Calculations on AlReO$_{2}$F$_{4}$ [P4/mmm] (element: Re) with r2SCAN+U (U by linear response) yield an E$_{g}$ (r2SCAN with its own linear-response U, no V) of 0.00 eV.